Calculated properties

formula & symmetry & case & functional & remark & result \\
\hline
tantalum molybdenum nitride TaMoN2 & P-3m1 & - & LDA & - & DOS within ~0.4 eV of E_F 0.367 states/eV per atom \\
hafnium niobium carbide HfNbC2 & Pmmn & neutral Nb-site vacancy, 32-atom cell & LDA & - & DOS within ~0.4 eV of E_F 0.273 states/eV per atom \\
platinum nickel silicide PtNi3Si4 & Pm & neutral Si on the Ni site (site 2 of 3), 32-atom cell & r2SCAN & - & DOS within ~0.4 eV of E_F 0.294 states/eV per atom \\
β-AuTi3 & - & neutral Ti on the Au site, 32-atom cell & r2SCAN & - & DOS within ~0.4 eV of E_F 1.164 states/eV per atom \\
VNiSi & F-43m & - & PBE & doubtful & DOS within ~0.4 eV of E_F 0.985 states/eV per atom; spin polarization near the Fermi level 66.37 % \\
hcp Ti & - & Hf substitutional, 1 in 36 & LDA & - & DOS within ~0.4 eV of E_F 1.385 states/eV per atom \\
NbWS4 & P-6m2 & - & optB88-vdW & - & DOS within ~0.4 eV of E_F 0.367 states/eV per atom \\
palladium nickel silicide PdNi3Si4 & Pm & substitutional Pt on the Ni site (site 1 of 3), 8.33% Pt & PBEsol & - & DOS within ~0.4 eV of E_F 0.295 states/eV per atom \\